Computed values

* amorphous InGaZnO4, Zn atom (neighbours O at 1.97, 2.09, 2.13 and 2.16 Å; H at 1.65 Å; nearest metal Zn at 3.03 Å; 1.65 Å from the defect) at an O vacancy holding one H (charge +1; as H on metal; the missing O was bonded to 2 Ga and 1 Zn; nearest metals Zn at 2.2 Å, Ga at 2.2 Å, Ga at 2.4 Å, Zn at 2.8 Å and Ga at 3.2 Å): DFT (r2SCAN) (remark: not checked against measurements; a learned potential made the glass; without the cell's charged background, about 0.2 eV higher per unit of positive charge; with the core hole its sign may differ) initial-state Zn 1s core-level shift (CLS) from the mean Zn binding energy in the defect-free film 0.11 eV, initial-state chemical shift of the Zn 1s XPS binding energy from the same atom's defect-free value 0.53 eV